{"formula": "tetragonal InPt2Hf2Sb", "sg": "I-42d", "case": "(001) slab, outermost layer Hf2InSb, subsurface 2 Pt, from the bulk band edges", "xc": "DFT-HSE06", "ionization potential (IP) [eV]": 4.52}